{"formula": "rhombohedral CrTeO3F3", "sg": "R3, no. 146", "xc": "r2SCAN+U", "calculated smallest direct gap [eV]": 2.13}
{"formula": "GeCl", "sg": "P-3m1", "xc": "r2SCAN+rVV10", "ΔHf [eV per atom]": -0.7}
{"formula": "rhombohedral Ti2LiO4", "sg": "R-3m, no. 166", "case": "element: Li", "xc": "r2SCAN+U", "average binding energy Eb of Li in the voids of the host lattice [eV per atom]": 1.24, "V_avg for Li intercalation [V]": 1.24, "volumetric swelling on lithium uptake [%]": 1.4, "energy above competing phases after full Li insertion [meV/atom]": 20, "maximum strain on full Li insertion [%]": 1.6}
{"formula": "NbTeCl3", "sg": "P-1", "xc": "HSE", "calculated energy band gap [eV]": 2.0}